First-principles data

| Crystal | Symmetry | Case | measured | Method | Calculated electronic band gap [eV] |
|---|---|---|---|---|---|
| CsZnSbBrCl5 | P1, triclinic | - | - | DD-r2SCANH | 5.50 |
| Sc2GeSi2 | P4/mbm, tetragonal | - | - | r2SCAN+rVV10 | 0.00 |
| V4C3 | C2/m | - | - | DFT-LDA | 0.00 |
| AgCuGa2O4 | P-6m2, hexagonal | external pressure of 1.5 GPa | - | r2SCAN+D3(BJ) | 0.65 |
| InGa3N2As2 | R3m, rhombohedral | - | - | r2SCAN+SOC | 0.00 |
| Y2Ni4SnSi3 | Amm2, orthorhombic | - | - | DFT (PBEsol) | 0.00 |
| α-B | R-3m | -0.75% uniaxial strain along [11-20] | unstrained B (phase not stated): band gap = 1.53 eV (298 K) | hybrid DFT (HSE06) | 2.11 |
| In2Al4P3Sb3 | P3m1, trigonal | (11-20)-plane biaxial strain: -3%, cell clamped out of plane | - | DFT (PBEsol) | 0.00 |
| BaCuSi | P63/mmc | - | - | HSE12s+SOC | 0.00 |
| Ti2RuCu | Fm-3m, cubic | - | - | hybrid DFT (HSE06) | 0.00 |
| RuAg | P4/mmm | - | - | DFT (PBEsol) | 0.00 |
| WTiO4 | Imm2, orthorhombic | - | - | DFT (r2SCAN) | 0.00 |